When Cu2HgTiS4 [I-42m, No. 121] is calculated with PBEsol, the formation energy is -0.63 eV/atom.